Compound & System & Method & Remark & (+2/+1) charge transition level above the VBM of amorphous InGaZnO$_4$ [eV] \\
\hline
V_O with NH added, near the amorphous SiO$_2$/amorphous InGaZnO$_4$ interface & in the amorphous InGaZnO$_4$, 3.3 Å away from interface 1 & DFT-HSE06 & one site in one model; one charge is only metastable; the glass itself may hold the carrier; the passivant doesn't stay bonded at the defect; includes a wider rearrangement of the stack; an unsure charge correction; this method missed its lab check & 2.68 \\